DFT results

At the optB88-vdW level, Ta4NbC5 in I4/mmm (at 8 GPa) shows an electronic DOS in a window of about ±0.2 eV centered on the Fermi energy of 0.322 states/eV per atom.
At the GGA-PBEsol level, a freestanding sheet of Se8 Ti1 W1 Zr2 (remark: doubtful: the average over energy may be far from the value at the Fermi level itself, and can even change the other way) shows an electronic DOS in a window of about ±0.2 eV centered on the Fermi energy of 0.521 states/eV per atom.